r2SCAN+D3(BJ) predicts that NbTaO (space group P4mm) has an E_form of -1.22 eV/atom.
r2SCAN+rVV10 gives PdNiPt2Te8 (space group P-1) an E_form of -0.36 eV/atom.